DFT results

Na$_{5}$VWSe$_{8}$ (C2); r²SCAN+rVV10; density 4.05 g/cm^3; decomposition energy ΔE$_{d}$ (compound minus competing phases) 40 meV atom⁻¹; cohesion energy 3.63 eV per atom
α-Nb$_{2}$C (Pnma); r2SCAN meta-GGA; density 7.78 g/cm^3; decomposition energy ΔE$_{d}$ (compound minus competing phases) -65 meV atom⁻¹; cohesion energy 7.42 eV per atom; density of states at the Fermi energy 0.20 per eV per atom [measured: Nb2C (hexagonal, P63/mmc): cohesive energy 8.1 eV per atom (atomization energy from thermochemical data at 298 K); Nb2C (orthorhombic): density 7.85 g/cm³ (theoretical (fully dense))]
Ti$_{17}$Ta$_{3}$PtAu$_{11}$C$_{16}$ (P3m1); r2SCAN meta-GGA; density 10.57 g/cm^3; decomposition energy ΔE$_{d}$ (compound minus competing phases) 19 meV atom⁻¹; cohesion energy 6.37 eV per atom; density of states at the Fermi energy 0.40 per eV per atom
Ga$_{2}$SnO$_{4}$ (Ama2); r2SCAN meta-GGA; density 5.13 g/cm^3; decomposition energy ΔE$_{d}$ (compound minus competing phases) 69 meV atom⁻¹; cohesion energy 4.72 eV per atom
MgHfPtZn (F-43m); r2SCAN meta-GGA; density 11.40 g/cm^3; cohesion energy 4.49 eV per atom; density of states at the Fermi energy 0.483 per eV per atom
GaAl3Ge4As4O24 (P-3); r²SCAN+rVV10; density 5.71 g/cm^3; decomposition energy ΔE$_{d}$ (compound minus competing phases) 65 meV atom⁻¹; cohesion energy 5.06 eV per atom
Pd2ZrTe4 (P3m1); vdW-DF-cx; density 7.95 g/cm^3; decomposition energy ΔE$_{d}$ (compound minus competing phases) 71 meV atom⁻¹; density of states at the Fermi energy 0.59 per eV per atom
Heusler Co$_{2}$NbAl (Fm$\bar{3}$m); r2SCAN meta-GGA; density 7.56 g/cm^3; decomposition energy ΔE$_{d}$ (compound minus competing phases) -123 meV atom⁻¹; cohesion energy 5.31 eV per atom; density of states at the Fermi energy 0.20 per eV per atom
NaBa$_{4}$B$_{3}$N$_{6}$ (Im$\bar{3}$m); r2SCAN meta-GGA; density 4.62 g/cm^3; decomposition energy ΔE$_{d}$ (compound minus competing phases) -39 meV atom⁻¹; cohesion energy 5.22 eV per atom [measured: density 4.61 g/cm³ (cubic, calculated from X-ray cell)]
Hf$_{3}$Pb$_{2}$C$_{2}$ (P$\bar{3}$m1); r2SCAN meta-GGA; density 12.23 g/cm^3; decomposition energy ΔE$_{d}$ (compound minus competing phases) 66 meV atom⁻¹; cohesion energy 6.39 eV per atom; density of states at the Fermi energy 0.60 per eV per atom
NiGa4 (I4/mmm); r2SCAN meta-GGA; density 6.71 g/cm^3; decomposition energy ΔE$_{d}$ (compound minus competing phases) 77 meV atom⁻¹; cohesion energy 3.35 eV per atom; density of states at the Fermi energy 0.40 per eV per atom
BaW$_{32}$Al$_{4}$Ge$_{4}$B$_{32}$ (Cmmm); r2SCAN meta-GGA; density 13.39 g/cm^3; cohesion energy 6.95 eV per atom; density of states at the Fermi energy 0.289 per eV per atom